Simulation summary

Ba2ZnCoP3 (C2/m) was studied in GGA-PBE, where its maximum site-projected spin moment equals 0.000 μ_B.

Within optB88-vdW, Cd2STe (R3m) (at 0.5 GPa) is found to have a mean atomic volume of 30.3 A^3/atom.

Within GGA-PBEsol, AgMgN (P6$_{3}$/mmc, #194) is found to have a ρ of 5.817 g/cm^3, a mean NN distance of 2.286 Å, an a-axis lattice constant of 3.495 Å, a lattice parameter c of 7.888 Å and an average distance from the Mg site to its 3 nearest neighbors of 2.018 Å.

W3Ge2Si4 (I4/mmm) was studied in GGA-PBEsol, where its a-axis lattice constant equals 3.239 Å, its lattice parameter c equals 23.83 Å, its ρ equals 10.75 g/cm^3, its mean NN distance equals 2.605 Å, its minimum first-shell distance around Ge equals 2.655 Å and its longest center-to-vertex distance in the Ge coordination polyhedron equals 2.687 Å.

Within WC, AuCu3-type YTl$_{3}$ is found to have a density of states within about 0.2 eV of the Fermi energy of 0.465 states/eV per atom.

chromium(III) nitride (CrN) (I4/mmm, #139) (strained +1.5% in shear between [110] and [001]) was studied in GGA-PBE, where its total magnetic moment per atom equals 0.00 μB/atom.

Within GGA-PBE, SrCd$_{2}$As$_{2}$ (P$\bar{3}$m1, #164) (at the lattice parameters of SrCd$_{2}$Sb$_{2}$) is found to have a mean NN distance of 3.005 Å and an average distance from the As site to its 7 nearest neighbors of 3.137 Å.

Within r2SCAN meta-GGA, SnBiSbSe$_{4}$ (R3m, #160) is found to have a density of states within about 0.2 eV of the Fermi energy of 0.363 states/eV per atom.

Na$_{3}$LiCl$_{4}$ (P$\bar{4}$3m, #215) was studied in PET-OMAD-S (machine-learned potential), where its lowest q = 0 optical phonon frequency ν$_{opt}$ (minus sign if imaginary) equals 54.39 cm^-1.

Sn$_{3}$Ge$_{3}$N$_{8}$ (R$\bar{3}$m, #166) was studied in GGA-PBEsol (remark: doubtful), where its hole conductivity effective mass (directional harmonic mean) equals 1.127 m0.

GeBiGaSe4 (I-4m2) (at 1 GPa) was studied in SevenNet-l3i5 (machine-learned potential), where its mean atomic volume equals 25.0 A^3/atom.

CeTi$_{2}$Ga$_{2}$Sb (P4mm, #99) (under 1 GPa pressure) was studied in GGA-PBE, where its volumetric change equals -1.553 %.

HfSSe (P2/m, #10) (+3% (100) biaxial strain) was studied in MACE-MPA-0+D3(BJ) (machine-learned potential), where its lowest q = 0 optical phonon frequency ν$_{opt}$ (minus sign if imaginary) equals 52.90 cm^-1.

Within GGA-PBE, PbGe$_{3}$ (R3m, #160) is found to have a ρ of 6.203 g/cm^3, a mean NN distance of 2.573 Å, an a-axis lattice constant of 4.298 Å, a lattice parameter c of 21.34 Å and an average distance from the Pb site to its 4 nearest neighbors of 2.723 Å.

PbVNAs (P3m1, #156) was studied in DFT-LDA, where its density of states within about 0.2 eV of the Fermi energy equals 0.562 states/eV per atom, its mean Fermi velocity ⟨v$_{F}$⟩ equals 5.348 10⁵ m/s, its near-E$_{F}$ spin polarization equals 20.19 % and its maximum site-projected spin moment equals 1.134 μ_B.

anhydrous sodium sulfate-V was studied in r2SCAN+D4, where its enthalpy of formation equals -2.01 eV per atom. In the lab, Na2SO4 (Fddd) shows a formation enthalpy of -2.0499 eV/atom (298 K).

NbSiC$_{2}$ (P6$_{3}$mc, #186) (uniaxially strained by -0.8% along [11$\bar{2}$0]) was studied in PET-OMat-S (machine-learned potential), where its mean atomic volume equals 12.4 A^3/atom.

FeCoNi$_{2}$ (Pmm2, #25) was studied in MEAM (force field), where its lowest q = 0 optical phonon frequency ν$_{opt}$ (minus sign if imaginary) equals 146.5 cm^-1.

Within GGA-PBE, Cu7Zn (P2/m) (+1.6% biaxial strain in the (001) plane) is found to have a Fermi-level density of states of 0.282 states/eV per atom, a total energy per atom referenced to zero strain of 4.435 meV/atom and a mean in-plane stress (negative in compression) of 3.727 GPa.

NbWS$_{4}$ (P$\bar{6}$m2, #187) (+4.5% (0001) biaxial strain) was studied in PBE+D3(BJ), where its mean atomic volume equals 19.5 A^3/atom.

Li$_{2}$SO$_{3}$ (Cc, #9) was studied in DFT-LDA (remark: doubtful), where its enthalpy of formation equals -2.09 eV per atom. In experiments on Li2SO3 (phase not stated), the formation enthalpy is -281.3 kcal/mol (298 K).

Within GGA-PBE, rock-salt YSb (Fm-3m) is found to have a density of states within about 0.2 eV of the Fermi energy of 0.143 states/eV per atom, a Voigt–Reuss–Hill shear modulus of 35.16 GPa, a Hill-averaged Young's modulus of 88.45 GPa, a C$_{11}$ of 146.9 GPa, a C$_{12}$ of 17.77 GPa and a C$_{44}$ of 22.83 GPa.

silver chromium disulfide (AgCrS$_{2}$) (R3m, #160) (+1% (0001) biaxial strain) was studied in GGA-PBEsol (remark: without LO-TO splitting), where its highest phonon wavenumber at q = 0 (without LO–TO splitting) equals 376 cm^-1.

Within GGA-PBEsol, barium metastannate (BaSnO$_{3}$) (Imma, #74) (at the lattice parameters of SrSnO$_{3}$) (remark: doubtful) is found to have a hole conductivity effective mass (directional harmonic mean) of 0.933 m0.

Within PBE+U, CdCl2-type nickel dichloride is found to have a maximum site-projected spin moment of 1.736 μ_B. As measured, it has an ordered moment of 2.11 μB (CdCl2 type, for Ni).

TaWCN (R3m) (on the lattice of TaNbCN) was studied in GGA-PBE, where its density of states within about 0.2 eV of the Fermi energy equals 0.319 states/eV per atom and its mean Fermi velocity ⟨v$_{F}$⟩ equals 6.628 10⁵ m/s.

Within GGA-PBE, Mg3ZnO4 (Pm-3m) (-4.5% uniaxial strain along [111]) (remark: doubtful) is found to have a hole conductivity effective mass (directional harmonic mean) of 0.959 m0.

Within PET-OMat-S+D3(BJ) (machine-learned potential), InNbC2 (P63mc) is found to have a lowest q = 0 optical phonon frequency ν$_{opt}$ (minus sign if imaginary) of 49.05 cm^-1.

An ultrathin sheet of copper monoxide (CuO) (at the lattice parameters of SnO) was studied in GGA-PBE, where its mean NN distance equals 1.944 Å, its vertical distance between the top and bottom atoms equals 0.548 Å and its average distance from the Cu site to its 4 nearest neighbors equals 1.944 Å.

An ultrathin sheet of GaSbSeTe$_{2}$ was studied in GGA-PBE (remark: doubtful), where its electron affinity (EA) equals 5.15 eV.

Pd$_{3}$Sn (P$\bar{6}$m2, #187) (+1.2% (0001) biaxial strain) was studied in DFT-LDA, where its mean Fermi velocity ⟨v$_{F}$⟩ equals 3.936 10⁵ m/s, its total energy per atom referenced to zero strain equals 1.496 meV/atom and its mean in-plane stress (negative in compression) equals 1.396 GPa.

BaAl$_{2}$SnO$_{6}$ (I$\bar{4}$2m, #121) was studied in PBE0@PBE, where its calculated E$_{gap}$ equals 3.04 eV.